Simulation summary

[r²SCAN+D3(BJ)] orthorhombic octasulfur monoxide (No. 29), external pressure of 4 GPa: longest S bond length in the first coordination shell = 2.199 Å, ΔV/V = -16.78 %
[HSE06+D3] monoclinic B₂S₂O₉ (No. 5), external pressure of 6 GPa: longest S bond length in the first coordination shell = 1.498 Å, ΔV/V = -12.06 %
[r²SCAN+D3(BJ)] monoclinic titanium vanadium tin sulfide TiVSn₂S₈ (No. 10), +2% (001) biaxial strain: longest S bond length in the first coordination shell = 2.569 Å, strain perpendicular to the (001) plane = -0.731 %
[HSE06 hybrid DFT] orthorhombic Ag₂SnS₂Te (No. 36), [100] axis strained uniaxially by +1.5%: longest S bond length in the first coordination shell = 2.588 Å, average Poisson strain = -0.483 %
[HSE06+D3] orthorhombic sulphur dioxide (No. 41), [010] axis strained uniaxially by -1%: longest S bond length in the first coordination shell = 1.423 Å, average Poisson strain = 0.303 %
[r²SCAN+D3(BJ)] monoclinic Hf₃SSe₃Te₂ (No. 8), +1.6% (100) biaxial strain: longest S bond length in the first coordination shell = 2.540 Å, strain perpendicular to the (100) plane = -1.560 %
[HSE06+D3] triclinic C₆Al₂Cl₁₀N₂S₄ (No. 2), [001] axis strained uniaxially by +1%: longest S bond length in the first coordination shell = 1.703 Å
[HSE06 hybrid DFT] CsNaZnS2 (C2/c), -1.5% uniaxial strain along [100]: longest S bond length in the first coordination shell = 2.415 Å, average Poisson strain = 0.580 %